| Formula | Symmetry | System | Functional | Remark | Result |
|---|---|---|---|---|---|
| HfVBr6 | P-31m | up-up-down spin configuration | rev-vdW-DF2+SOC | - | maximum atom-resolved spin moment 2.426 μB; maximum absolute site-resolved orbital moment m_orb 0.009 μB; relative energy (FM start = 0) -43.67 meV per V atom |
| MoS2 | Pa-3 | at 2 GPa | HSEsol | - | maximum atom-resolved spin moment 2.181 μB |
| CrFeIr2 | Pmmm | biaxially strained by +3% in the (001) plane, cell otherwise fixed | HISS | doubtful: the run may have ended in a false, metastable or unconverged electronic or spin state | maximum atom-resolved spin moment 3.628 μB |
| MnAl2 | P4/mmm | parallel spin alignment | PBEsol | doubtful | maximum atom-resolved spin moment 1.143 μB |
| RuGe | P6/mmm | at the lattice parameters of FeGe | PBEsol | - | maximum atom-resolved spin moment 0.000 μB |
| BaMnOsO6 | P312 | under biaxial strain of -1.5% in the (0001) plane | r2SCAN-L | - | maximum atom-resolved spin moment 2.694 μB |
| TiCrIrZn | F-43m | up-up-down-down antiferromagnetic order | r²SCAN | - | maximum atom-resolved spin moment 2.758 μB; ΔE relative to the FM-initialised state 232.1 meV per Cr atom |
| HoSCl | Pmmn | at 2 GPa | LDA | - | maximum atom-resolved spin moment 3.965 μB |
| Ti4IrCo | P4/mmm | +1.2% shear strain between [100] and [001] | vdW-DF | doubtful | maximum atom-resolved spin moment 0.309 μB |
| HoSb2O4Cl | P4/mmm | - | HSE06 | - | maximum atom-resolved spin moment 3.956 μB |
| K2BaIrO4 | I-4m2 | biaxially strained by +2% in the (001) plane, cell otherwise fixed | AK13 | - | maximum atom-resolved spin moment 1.753 μB |
| KYCoCl6 | P312 | - | r²SCAN | - | maximum atom-resolved spin moment 2.616 μB |
| Pd3Co2In2 | C2/m | -3% biaxial strain in the (100) plane | PBEsol+SOC | - | maximum atom-resolved spin moment 1.460 μB; maximum absolute site-resolved orbital moment m_orb 0.083 μB |
| Np4O4IBr3 | I4mm | - | LDA+U | - | maximum atom-resolved spin moment 4.021 μB |
| ZrMnTe4 | P-3m1 | at the lattice parameters of TiMnTe4 | HSE06 | - | maximum atom-resolved spin moment 3.877 μB |
| V2MoSe2Te4 | P3m1 | at the lattice parameters of Nb2MoSe2Te4 | r²SCAN | - | maximum atom-resolved spin moment 1.194 μB |
| VSn2PtTe8 | P-3m1 | - | HSE06 | - | maximum atom-resolved spin moment 2.028 μB |
| Ti4TaCrC4 | P3m1 | - | GAM | doubtful | maximum atom-resolved spin moment 2.112 μB |
| PbMn2F6 | P-31m | ↑↓↑↓ spin stacking of (0001) planes | PBEsol | - | maximum atom-resolved spin moment 4.538 μB; energy relative to the FM-initialized state -2.15 meV per Mn atom |
| Mo2TiSe6 | P-31m | at the lattice parameters of Zr2TiSe6 | HSE06 | - | maximum atom-resolved spin moment 2.081 μB |
| BaLaFeTaO6 | Cm | - | HSE06 | - | maximum atom-resolved spin moment 3.672 μB |
| Mg7MnO8 | P4/mmm | +1% uniaxial deformation along [110] | HSE06 | - | maximum atom-resolved spin moment 4.549 μB; median of the optical transition energies 14.46 eV |
| C16H28CuN2O2 | C2/c | - | vdW-DF | - | maximum atom-resolved spin moment 0.509 μB |
| CrZn | P4/nmm | spins 90° spiral | r²SCAN | - | maximum atom-resolved spin moment 0.124 μB; ΔE relative to the FM-initialised state -0.231 meV per Cr atom |